- amorphous In-Zn oxide (In:Zn = 5:1), O atom (bonded to 3 In; 3.74 Å from the defect) at interstitial H (charge +1; as a hydroxyl; nearest metals In at 2.5 Å, In at 2.6 Å, In at 2.7 Å, In at 2.8 Å and Zn at 2.9 Å): LAK on r²SCAN geometries (remark: such values missed their lab check; a learned potential made the glass) quadrupole coupling C_Q of ¹⁷O 5.34 MHz